Computed values

r²SCAN+rVV10+SOC run on C10H14O4Pt [#2] (remark: doubtful) finished: orientationally averaged effective hole mass (harmonic average) = 2.442 mₑ
PET-OMat-S (machine-learned potential) run on Cu2YSb [#194] finished: cell volume per atom = 19.0 Å^3/atom
HSE06 hybrid DFT run on InNbP2O8 [C2/m], at 3 GPa finished: computed bandgap = 2.45 eV
r2SCAN meta-GGA run on Ga2NiMgCa [#123] finished: cell volume per atom = 19.8 Å^3/atom
MACE-MPA-0 (machine-learned potential) run on TaO2 [#88], under +3% shear between [110] and [001] (remark: without LO-TO splitting) finished: maximum zone-center phonon frequency (no LO-TO splitting) = 669 cm-1
HSE06 hybrid DFT run on LiCsGeF6 [#149] finished: average electron effective mass = 0.60 mₑ
optB88-vdW run on SnCoCuAg [#47], under +1.5% shear between [010] and [100] finished: density of states within about 0.2 eV of the Fermi energy = 0.730 states/eV per atom, mean magnitude of the group velocity on the Fermi surface = 3.313 10⁵ m/s, energy relative to the unstrained structure = 0.917 meV/atom, tangential stress = 1.223 GPa
HSE06 hybrid DFT run on ZnBa2F6 [#139], (110) plane strained biaxially by -2% finished: cell volume per atom = 15.1 Å^3/atom
PET-OMat-S (machine-learned potential) run on GeSnC [#13] finished: relative energy vs. I41md ordering = -75.08 meV/atom
DFT-LDA run on Al3Ni2Ru4Ti3 [#156] finished: density of states within about 0.4 eV of the Fermi energy = 0.532 states/eV per atom
HSE06+D3(BJ) run on C2H7N3O2 [#2] finished: ΔH_f = -0.25 eV atom⁻¹
DFT (PBEsol) run on In7Te [Fm-3m], +1.6% uniaxial strain along [111] (remark: doubtful: the k-mesh, or the interpolation on it, may be too coarse) finished: density of states within about 0.2 eV of the Fermi energy = 0.385 states/eV per atom, energy relative to the unstrained structure = 1.393 meV/atom, uniaxial tensile stress (negative in compression) = 0.991 GPa
r2SCAN meta-GGA run on Ti3Ni4 [I4/mmm] finished: density = 6.922 g/cm³, mean nearest-neighbor separation = 2.495 Å, lattice constant a = 3.080 Å, c-axis lattice parameter = 19.13 Å, average distance from the Ni site to its first coordination shell = 2.643 Å
r²SCAN+D3(BJ) run on BiPOS2 [#129], at 1 GPa finished: computed bandgap = 0.00 eV
r2SCAN meta-GGA run on Hf2Zr2S7Se [#8] finished: ΔH_f = -1.78 eV atom⁻¹
HSE06+D3 run on thiourea (CH4N2S) [Pnma], +2.4% uniaxial strain along [001] (remark: doubtful) finished: orientationally averaged effective hole mass (harmonic average) = 1.452 mₑ
r2SCAN meta-GGA run on YMg2SbO6 [#146], under +1.2% shear between [0001] and [1-100] (remark: doubtful) finished: orientationally averaged effective hole mass (harmonic average) = 3.962 mₑ
HSE06+D3(BJ) run on CH7N7O4 [#7], -3% equibiaxial strain in (001), other strain components zero (remark: doubtful: the cell isn't fully relaxed) finished: computed bandgap = 3.75 eV
DFT (PBEsol) run on ZrSiC2 [#156], (0001) plane strained biaxially by -1% finished: computed bandgap = 0.28 eV
r²SCAN+rVV10 run on SnNbS2Se2 [#160], at 3 GPa finished: lattice constant a = 3.495 Å, c-axis lattice parameter = 35.78 Å, density = 5.708 g/cm³, mean nearest-neighbor separation = 2.568 Å
DFT (PBEsol) run on Au8Fe3 [#12], ↑↓↑↓ spin stacking of (010) planes finished: density of states within about 0.4 eV of the Fermi energy = 0.886 states/eV per atom, largest atomic spin magnetic moment = 3.179 μB, relative energy vs. the run started from ferromagnetic order = 95.86 meV per Fe atom
DFT (PBEsol) run on PbS2 [#225] finished: ΔH_f = 0.25 eV atom⁻¹
PBEsol+U run on Hg2Zn2SSe3 [#156], (0001) plane strained biaxially by +0.8% finished: cell volume per atom = 24.5 Å^3/atom
r2SCAN meta-GGA run on InTi2Hf2 [#47], (001) plane strained biaxially by -1% finished: first-shell Hf bond distance (max.) = 3.337 Å, out-of-plane strain ε_⊥ for the (001) orientation = 1.016 %